First-principles data

## SrCrRhO4 in Pnma
r²SCAN results
formation energy: -2.11 eV per atom

## NbCsO3 in P21/c
r²SCAN results
formation energy: -2.73 eV per atom

## Sc2SCl2 in P-31m
r²SCAN results
formation energy: -2.22 eV per atom

## TaHfCP in Pm
r²SCAN results
formation energy: -1.07 eV per atom

## WSeS in R3m
HSE06+D3 results
formation energy: -0.77 eV per atom

## Al2IrRu2CoTi2 in R3m
PBEsol results
formation energy: -0.84 eV per atom

## Ti2Te in P4/nmm
r2SCAN+D4 results
formation energy: -0.53 eV per atom

## Zn2GeON2 in I-4m2
r²SCAN results
formation energy: -0.73 eV per atom

## BaCsSb in P-43m
r²SCAN results
formation energy: -0.92 eV per atom

## CaP3NOF18 in P3
r2SCAN+rVV10 results
formation energy: -2.75 eV per atom

## Ag4Li2Te3 in P-3m1
r2SCAN+D4 results
formation energy: -0.42 eV per atom

## Be2MgN2 in P-3m1
HSE06 results
formation energy: -1.13 eV per atom